At the r2SCAN+rVV10, against HSE06's band edges level, $\mathrm{H_{i}}$ in Na$_{3}$TeF (space group Pm$\bar{3}$m) shows a donor transition level below the conduction band minimum of 1.27 eV, an acceptor level position above E$_{v}$ of 2.38 eV, a deepest defect energy level (above the VBM or below the CBM, whichever is closer) of 1.27 eV and a H⁺ interstitial formation energy at the valence band edge of 0.70 eV.
At the r2SCAN+rVV10, against HSE06's band edges level, $\mathrm{H_{i}}$ in zinc beryllium telluride (Zn$_{3}$BeTe$_{4}$) (space group P6$_{3}$mc) shows a donor transition level below the conduction band minimum of 1.87 eV, an acceptor level position above E$_{v}$ of 0.76 eV, a deepest defect energy level (above the VBM or below the CBM, whichever is closer) of 0.76 eV and a H⁺ interstitial formation energy at the valence band edge of 1.43 eV.
According to r2SCAN+rVV10, against HSE06's band edges, $\mathrm{Sb_{Te}}$ in AlTeI (space group Pnma) has a donor transition level below the conduction band minimum of 2.69 eV, an acceptor level position above E$_{v}$ of 1.13 eV and a deepest defect energy level (above the VBM or below the CBM, whichever is closer) of 1.13 eV.
At the r2SCAN, against HSE06's band edges level, $\mathrm{N_{O}}$ in Mg$_{4}$B$_{6}$O$_{13}$ (space group I$\bar{4}$3m) shows a donor transition level below the conduction band minimum of 5.73 eV, an acceptor level position above E$_{v}$ of 3.65 eV and a depth of the deepest energy level introduced by nitrogen of 3.09 eV.